KRhS2 (P-3m1) by r2SCANh → theoretical min. direct gap 2.264 eV
ZnHfN₂ (P3m1, trigonal), at a pressure of 15 GPa by HSE06 → theoretical min. direct gap 4.236 eV